Pca2₁ HfO₂ ((001)-oriented film, ε = -2% (biaxial), monodomain, x1 along the long cell axis, x3 along P referenced to fluorite) was studied in r²SCAN (remark: not checked against measurements), where its stress-form piezoelectric constant (e33) equals -0.65 C/m2, its stress-form piezoelectric constant (e31) equals -1.03 C/m2, its stress-form piezoelectric constant (e32) equals -1.45 C/m2, its stress-form piezoelectric constant (e15) equals -0.07 C/m2 and its stress-form piezoelectric constant (e24) equals 0.78 C/m2.
Within r²SCAN, wurtzite AlN co-doped with Sr (4.17% of cation sites) and Sn (4.17% of cation sites) (σ = 0, monodomain, single SQS configuration, Al₄₄Sr₂Sn₂N₄₈) (remark: not checked against measurements) is found to have a stress-form piezoelectric constant (e33) of 1.51 C/m2, a stress-form piezoelectric constant (e31) of -0.54 C/m2, a stress-form piezoelectric constant (e15) of -0.35 C/m2 and a piezoelectric stress constant e31,f of a clamped thin film of -1.00 C/m2.